First-principles data

formula  case  method  Bader charge of the reacting Cu atom at the transition state [e]  Bader charge of the reacting O atom at the transition state [e]  Bader charge of the reacting H atom at the transition state [e]
bare Cu(111) surface  reaction Hhfac → hfac* + H* (by O-H scission; Hhfac = hexafluoroacetylacetone (enol)), A = 0.88 nm² per cell  r2SCAN+rVV10  0.14  -1.13  0.18